Calculated properties

Q: What does r2SCAN+rVV10 give for the reaction Si-O + HBr → Si-Br + H-O of one molecule with one Si-O bond in La₂Si₂O₇ (amorphous) (one bond chosen as representative, 1.66 Å long, coordination 4 O at the attacked Si and 2 Si at the leaving O, angle at that O 118°) (remark: a learned potential made the glass; other bonds change too; the highest of 3 saddles; rough, as the saddle's unstable mode wasn't resolved; a higher saddle may lie on the way)?
A: The ZPE of the transition state minus that of the free gas and the empty glass is 0.06 eV.

Q: What does r2SCAN+rVV10 give for the reaction O-H* + SiMe3(NHSiMe3) → O-SiMe3* + SiMe3(NH2) (first ligand exchange) on monoclinic HfO₂(1̄11) with hydroxyl coverages of 2.3 OH/nm² (terminal) and 2.3 OH/nm² (bridging) (surface cell area 1.31 nm²) (remark: other bonds change too)?
A: The zero-point correction to ETS, with the separated reactants as the zero of energy is 0.03 eV and the zero-point vibrational energy (ZPVE) correction to the reaction energy between separated reactants and separated products is 0.01 eV.

Task: estimate the r2SCAN+rVV10 result for the reaction Ge-S + NH3 → Ge-NH2 + H-S of one molecule with one Ge-S bond in GeS₂ (amorphous) (one bond chosen as representative, 2.23 Å long, coordination 4 S at the attacked Ge and 2 Ge at the leaving S, angle at that S 109°) (remark: a learned potential made the glass; a higher saddle may lie on the way).
Answer: ZPE of the transition state minus that of the free gas and the empty glass -0.02 eV

Task: estimate the r2SCAN+rVV10 result for the reaction Al-O + H2O → Al-OH + H-O of one molecule with one Al-O bond in LaAlO₃ (amorphous) (at a 1.78 Å scissile bond chosen as representative, where the attacked aluminum has 4 O ligands and the leaving oxygen binds 2 Al and 1 La at 114° and 122° to the bond) (remark: a learned potential made the glass).
Answer: ZPE of the transition state minus that of the free gas and the empty glass 0.03 eV

Q: What does r2SCAN+rVV10 give for the reaction Si-H + HBr → Si-Br + H2 of one molecule with one Si-H bond in a-Si:H supercell of composition H₁₂Si₁₀₈ (hydrogen atomic fraction 10%) (at a single 1.49 Å bond chosen to give a low transition state, with the attacked Si bonded to H at 1.49, Si at 2.37, Si at 2.42 and Si at 2.48 Å and the departing H bonded to 1 Si) (remark: a learned potential made the glass; other bonds change too; some cells of the glass have a lower form; the highest of 3 saddles; a higher saddle may lie on the way; the gap nearly closes, so one determinant may be unreliable)?
A: The ZPE of the transition state minus that of the free gas and the empty glass is -0.01 eV.

Task: estimate the r2SCAN+rVV10 result for the etch step (*Si)2SiBr2 + Cl(g) → (*Si)SiBr2Cl + *Si• (Cl• breaking the Si-Si back bond; once the site has reacted with 1 Br2) on Si(100)-(2×1) passivated with one Br per dimer atom (two per dimer) (surface unit cell of 1.18 nm²) (remark: includes the strain of a crowded layer; its electronic state is in doubt; one ligand starts as a bridge to another atom; other bonds change too; without the halogen atom's spin-orbit coupling).
Answer: ZPE(TS) − ZPE(separated reactants) 0.00 eV

Task: estimate the r2SCAN+rVV10 result for the reaction Si-O + HCl → Si-Cl + H-O of one molecule with one Si-O bond in Si₄O₅N₂ (amorphous) (attack at the Si of one SiO3N1 unit, 1.62 Å bond taken as typical, leaving O shared by 2 Si with a bridging angle of 124°) (remark: a learned potential made the glass; the attacked bond doesn't fully break).
Answer: ZPE of the transition state minus that of the free gas and the empty glass 0.11 eV and change in zero-point energy on reaction (from the free molecule and the empty glass) 0.15 eV

Q: What does r2SCAN+rVV10 give for the reaction Sn-O + H2O → Sn-OH + H-O of one molecule with one Sn-O bond in SnO₂ (amorphous) (attack on the Sn of an SnO5 unit at one 2.05 Å bond chosen for a low saddle point, leaving O shared by 3 Sn at 106° and 126° to that bond) (remark: a learned potential made the glass; other bonds change too; the attacked bond doesn't fully break)?
A: The ZPE of the transition state minus that of the free gas and the empty glass is 0.03 eV and the change in zero-point energy on reaction (from the free molecule and the empty glass) is 0.12 eV.